Formula	Case	Functional	Remark	Result
Si dangling bond (backed by two C and one N) with added SH near the interface of nitrided SiO2 on 4H-SiC(11-20)	interface 2, depth 0.7 Å on the 4H-SiC side	hybrid DFT (HSE06)	one site in one model	total spin moment in charge state 0 0.00 Bohr magnetons
V_O with added N near the a-SiO2/a-InGaZnO4 interface	in the amorphous InGaZnO4, 2.2 Å away from interface 2	hybrid DFT (HSE06)	one site in one model; the passivant doesn't stay bonded at the defect	total spin moment in charge state +4 1 Bohr magnetons; d(N–O), shortest bond of the N atom, q = +4 1.153 Å; q_IAO(N), charge state +4 0.15 e; maximum on-site spin moment from Hirshfeld partitioning, on N, charge state +4 0.59 Bohr magnetons